{"compound": "Cd7S5Se2", "space_group": "R3m", "system": "-3% biaxial strain in the (0001) plane", "method": "PBE", "strain normal to the (0001) plane [%]": 2.542}
{"compound": "CdHgZn2Te4", "space_group": "R3m", "system": "+1.5% biaxial strain in the (0001) plane", "method": "PBEsol", "strain normal to the (0001) plane [%]": -1.072}
{"compound": "Co2AgCu2", "space_group": "R-3m", "system": "under biaxial strain of -1.2% in the (0001) plane", "method": "PBE", "strain normal to the (0001) plane [%]": 0.821}
{"compound": "Li2Ca4ZnCd", "space_group": "R-3m", "system": "under biaxial strain of +3% in the (0001) plane", "method": "PBEsol", "strain normal to the (0001) plane [%]": -1.607}
{"compound": "α-NaAlO2", "system": "under biaxial strain of +1.2% in the (0001) plane", "method": "PBE", "strain normal to the (0001) plane [%]": -0.364}
{"compound": "KLiTa2O6", "space_group": "R3", "system": "under biaxial strain of +0.75% in the (0001) plane", "method": "PBEsol", "strain normal to the (0001) plane [%]": -0.230}
{"compound": "Al3InN4", "space_group": "P6_3mc", "system": "under biaxial strain of +1% in the (0001) plane", "method": "PBEsol", "strain normal to the (0001) plane [%]": -0.599}
{"compound": "SnSi3", "space_group": "R3m", "system": "under biaxial strain of +0.75% in the (0001) plane", "method": "PBEsol", "strain normal to the (0001) plane [%]": -0.373}
{"compound": "SnSi3Ge4", "space_group": "P3m1", "system": "under biaxial strain of +3.6% in the (0001) plane", "method": "PBE", "strain normal to the (0001) plane [%]": -0.831}
{"compound": "BeMg3Hg3S7", "space_group": "R3m", "system": "+0.5% biaxial strain in the (0001) plane", "method": "LDA", "strain normal to the (0001) plane [%]": -0.438}
{"compound": "ZrTiN2", "space_group": "P-6m2", "system": "under biaxial strain of -1.5% in the (0001) plane", "method": "PBEsol", "strain normal to the (0001) plane [%]": 0.751}
{"compound": "GaAl4As5", "space_group": "R3m", "system": "+3.6% biaxial strain in the (0001) plane", "method": "PBE", "strain normal to the (0001) plane [%]": -1.591}
{"compound": "hexagonal La2O3", "space_group": "P-3m1", "system": "under biaxial strain of -2.4% in the (0001) plane", "method": "PBEsol", "strain normal to the (0001) plane [%]": 3.106}
{"compound": "Zn5S3SeTe", "space_group": "R3m", "system": "under biaxial strain of -1.2% in the (0001) plane", "method": "PBE", "strain normal to the (0001) plane [%]": 0.729}
{"compound": "SrCuSb", "space_group": "P6_3/mmc", "system": "under biaxial strain of +2% in the (0001) plane", "method": "r2SCAN", "strain normal to the (0001) plane [%]": -1.346}
{"compound": "Cd2AsCl", "space_group": "R3m", "system": "under biaxial strain of -2.4% in the (0001) plane", "method": "PBEsol", "strain normal to the (0001) plane [%]": 2.429}
{"compound": "CrMoN2", "space_group": "P3m1", "system": "under biaxial strain of -1% in the (0001) plane", "method": "PBEsol", "strain normal to the (0001) plane [%]": 0.509}
{"compound": "Mo2GaC MAX phase", "space_group": "P63/mmc", "system": "+0.75% biaxial strain in the (0001) plane", "method": "PBEsol", "strain normal to the (0001) plane [%]": -0.856}
{"compound": "K2ClBr", "space_group": "R-3m", "system": "under biaxial strain of +1.5% in the (0001) plane", "method": "PBEsol", "strain normal to the (0001) plane [%]": -1.666}
{"compound": "AlB2As3", "space_group": "P3m1", "system": "under biaxial strain of -0.8% in the (0001) plane", "method": "rVV10", "strain normal to the (0001) plane [%]": 0.244}
{"compound": "Ga2TeSe", "space_group": "P6_3mc", "system": "under biaxial strain of -1.5% in the (0001) plane", "method": "PBE+D3(BJ)", "strain normal to the (0001) plane [%]": 0.798}
{"compound": "SnZrNb2S8", "space_group": "P3m1", "system": "under biaxial strain of -1.6% in the (0001) plane", "method": "PBE+D3(BJ)", "strain normal to the (0001) plane [%]": 0.702}
{"compound": "ZrTiS2Se2", "space_group": "P3m1", "system": "under biaxial strain of -4.5% in the (0001) plane", "method": "PBE+D3(BJ)", "strain normal to the (0001) plane [%]": 2.286}
{"compound": "CuFeSe2", "space_group": "P3m1", "system": "+1.5% biaxial strain in the (0001) plane", "method": "PBE", "strain normal to the (0001) plane [%]": -1.168}